Simulation summary

Ti3VAl2N2 [P3m1] / r2SCAN / logarithmic derivative of the magnetic moment with respect to volume 5.39 / modulus of hydrostatic compression 164 GPa